DFT results

tetragonal tungsten silicide (I4/mmm), Ir solute, rich limits set by the pure elements or spontaneous vacancies, ignoring other compounds
functional: optB86b-vdW on r²SCAN geometries
remark: the same calculation in r2SCAN missed its lab check; may not be converged with the cell's size; this route is in doubt
W-rich equilibrium activation enthalpy of diffusion via V_W, with its most stable site as the zero of energy: 8.92 eV
equilibrium activation energy Q for diffusion via Si vacancies in the W-rich limit, measured from its lowest-energy site: 2.63 eV
equilibrium activation energy Q for diffusion via W vacancies in the Si-rich limit, measured from its lowest-energy site: 8.00 eV
Si-rich equilibrium activation enthalpy of diffusion via V_Si, with its most stable site as the zero of energy: 4.47 eV